Calculated properties

Within DFT-r2SCAN, beta-Ir2CeSi2 is found to have a Ce 5d projected DOS at the Fermi level (states/eV per Ce atom) of 0.44, a Ce 4f projected DOS at the Fermi level (states/eV per Ce atom) of 1.53, an Ir 5d projected DOS at the Fermi level (states/eV per Ir atom) of 0.24 and a Si 3p projected DOS at the Fermi level (states/eV per Si atom) of 0.23. Within DFT-r2SCAN, Ga4PtRhSc2 (#38) is found to have a Sc 3d projected DOS at the Fermi level (states/eV per Sc atom) of 0.84, a Rh 4d projected DOS at the Fermi level (states/eV per Rh atom) of 0.45, a Pt 5d projected DOS at the Fermi level (states/eV per Pt atom) of 0.21, a Ga 4s projected DOS at the Fermi level (states/eV per Ga atom) of 0.034 and a Ga 4p projected DOS at the Fermi level (states/eV per Ga atom) of 0.32. Ir4HfLa2Ge3 (#115) was studied in DFT-r2SCAN, where its La 5d projected DOS at the Fermi level (states/eV per La atom) equals 0.49, its La 4f projected DOS at the Fermi level (states/eV per La atom) equals 0.081, its Hf 5d projected DOS at the Fermi level (states/eV per Hf atom) equals 0.50, its Ir 5d projected DOS at the Fermi level (states/eV per Ir atom) equals 0.28, its Ge 4s projected DOS at the Fermi level (states/eV per Ge atom) equals 0.031 and its Ge 4p projected DOS at the Fermi level (states/eV per Ge atom) equals 0.29. Within DFT-r2SCAN, triiron tetraselenide (#12) is found to have a Fe 3d projected DOS at the Fermi level (states/eV per Fe atom) of 0.56 and a Se 4p projected DOS at the Fermi level (states/eV per Se atom) of 0.30. SnY2Si (#11) was studied in DFT-r2SCAN, where its Y 4d projected DOS at the Fermi level (states/eV per Y atom) equals 0.69, its Sn 5s projected DOS at the Fermi level (states/eV per Sn atom) equals 0.005, its Sn 5p projected DOS at the Fermi level (states/eV per Sn atom) equals 0.20 and its Si 3p projected DOS at the Fermi level (states/eV per Si atom) equals 0.17. Co4VZr (#216) was studied in DFT-r2SCAN, where its Zr 4d projected DOS at the Fermi level (states/eV per Zr atom) equals 0.29, its V 3d projected DOS at the Fermi level (states/eV per V atom) equals 0.51 and its Co 3d projected DOS at the Fermi level (states/eV per Co atom) equals 1.03. Within DFT-r2SCAN, FeCrB (#12) is found to have a Cr 3d projected DOS at the Fermi level (states/eV per Cr atom) of 0.86, a Fe 3d projected DOS at the Fermi level (states/eV per Fe atom) of 0.53 and a B 2p projected DOS at the Fermi level (states/eV per B atom) of 0.067. In2Mg2Ca (#139) was studied in DFT-r2SCAN, where its Ca 3d projected DOS at the Fermi level (states/eV per Ca atom) equals 0.38, its In 5s projected DOS at the Fermi level (states/eV per In atom) equals 0.025 and its In 5p projected DOS at the Fermi level (states/eV per In atom) equals 0.72.